Computed values

rhombohedral SrNiCu2 [R-3m] / DFT (r2SCAN) / theoretical VBM–CBM gap: 0.00 eV